DFT results

Compound, System, Theory, Remark, Result
H3O⁺-promoted acid hydrolysis of the Si–N bond at the Si(NH2)2-NH unit of the silicon nitride model ring Si(NH2)2NH(SiH2NH) in water, "3 additional explicit H₂O, etchant at 1 mol L⁻¹, associative reaction path", PBE0-D3(BJ)/SMD//B3LYP-D4, "this method missed its lab check; the change with temperature is unreliable; probably overstates the barrier, as another protonated group would leave first; ωB97M-V's Si-N barriers are far below those from measured etch rates", lg(k/s⁻¹) per bond from Eyring theory at 80 °C and c(etchant) = 1 mol/L 9.9; lg(k/s⁻¹) per bond from Eyring theory at 160 °C and c(etchant) = 1 mol/L 9.6
reaction of HF(aq) with the low-k SiOCH model cluster Si(CH3)3-OH that cleaves the Si–O bond, "1 M etchant, +3 explicit H2O, direct reaction, no adduct formed", ωB97M-V/C-PCM//B3LYP-D4, this method missed its lab check; the change with temperature is unreliable, lg(k/s⁻¹) per bond from Eyring theory at 80 °C and c(etchant) = 1 mol/L -6.0
the aqueous cleavage of the Ge-H bond of GeH(GeH3)2-H (a cluster model of germanium) by OH⁻, "3 further explicit waters, etchant at 1 mol/L, direct path with no adduct", PBE0-D3(BJ)/SMD//B3LYP-D4, "this method missed its lab check; the change with temperature is unreliable; rough, as its top isn't a saddle; ωB97M-V's barriers for Ge and SiGe are far above those from measured etch rates", lg(k/s⁻¹) per bond from Eyring theory at 80 °C and c(etchant) = 1 mol/L -6.9
"Si nitride Si-N bond cleavage by HF + H3O⁺ (Si(NH2)2F-NH2 cluster, water as solvent)", "associative mechanism, 3 additional explicit waters, preformed etchant complex at 1 mol/L", r2SCAN-D4/SMD//B3LYP-D4, this method missed its lab check; the change with temperature is unreliable; a lower path may exist; ωB97M-V's Si-N barriers are far below those from measured etch rates, lg(k/s⁻¹) per bond from Eyring theory at 80 °C and c(preassociated etchant) = 1 mol/L 5.2